| Compound | System | Method | Remark | Infrared intensity (per cell, field normal to the surface) [km/mol] |
|---|---|---|---|---|
| α-cristobalite SiO₂(101) with a single-silanol density of 4.9 nm⁻² | band of the O-H stretch of hydrogen-bonded OH bonded to Hf and Si (one mode per cell) at the reacting site before the step O-HfBr3* + NH3 → O-HfBr2(NH2)* + HBr (earlier: HfBr4 binds at O-H and loses Br as HBr), supercell cross-section 1.6 nm² | r2SCAN+rVV10 | not checked against measurements | 1.3 |
| clean Si(001)-(2×1) surface | band of the Si-H stretch of SiH bonded to two Cl and Ge (one mode per cell) at the reacting site after the step SiH2Cl2(g) → SiHCl2* + H* (at neighbouring atoms of two dimers in one row (bare Ge and bare Ge)), supercell cross-section 2.4 nm² | DFT (PBEsol) | not checked against measurements; the product may have lower forms | 9.6 |